{"formula": "Ta3Ru2Al", "sg": "P4/mmm", "xc": "HSE06", "density of states within about 0.4 eV of the Fermi energy [states/eV per atom]": 0.459}